Simulation summary

gaseous Ru(PhEt)(cod)⁺, doublet, cation of: (1,5-cyclooctadiene)(ethylbenzene)ruthenium; ωB97X-D3(BJ); zero-point energy E<sub>ZP</sub> 9.425 eV
gaseous GaH2Et⁻, doublet, anion of: ethyldihydridogallium; ωB97X-D3(BJ); zero-point energy E<sub>ZP</sub> 2.059 eV
gaseous SeBr(NH2)⁺, doublet, cation of: amidobromoselenium; ωB97X-D3(BJ); zero-point energy E<sub>ZP</sub> 0.715 eV; harmonic wavenumber of the lowest-frequency vibration 174 cm-1; highest harmonic frequency 3668 cm-1
gaseous W(CO)2(NH3)⁺, quartet, cation of: amminedicarbonyltungsten; ωB97X-D3(BJ); zero-point energy E<sub>ZP</sub> 1.498 eV
gaseous MoCp2(OH)2⁻, quartet, rearranged, anion of: bis(cyclopentadienyl)dihydroxomolybdenum; ωB97X-D3(BJ) (remark: a ground state's spin is unsure); zero-point energy E<sub>ZP</sub> 5.232 eV
gaseous Zr(OMe)4⁺, doublet, cation of: tetramethoxozirconium; ωB97X-D3(BJ); zero-point energy E<sub>ZP</sub> 4.474 eV
gaseous Zn(NEt2), name: (diethylamido)zinc; ωB97X-D3(BJ); zero-point energy E<sub>ZP</sub> 3.760 eV
gaseous PtF4⁻, doublet, anion of: platinum tetrafluoride; ωB97X-D3(BJ); zero-point energy E<sub>ZP</sub> 0.219 eV; harmonic wavenumber of the lowest-frequency vibration 203 cm-1; highest harmonic frequency 628 cm-1
gaseous SiMe2(OEt)⁻, singlet, anion of: ethoxodimethylsilicon; ωB97X-D3(BJ); zero-point energy E<sub>ZP</sub> 3.880 eV
gaseous Mo(NtBu)(NMe2)2, name: (tert-butylimido)bis(dimethylamido)molybdenum; ωB97X-D3(BJ) (remark: a ground state's spin is unsure); zero-point energy E<sub>ZP</sub> 7.950 eV
gaseous GeHMe, name: hydrido(methyl)germanium; ωB97X-D3(BJ); zero-point energy E<sub>ZP</sub> 1.130 eV; harmonic wavenumber of the lowest-frequency vibration 152 cm-1; highest harmonic frequency 3158 cm-1
gaseous MoO2(NH2)2⁺, doublet, cation of: diamidodioxomolybdenum; ωB97X-D3(BJ); zero-point energy E<sub>ZP</sub> 1.555 eV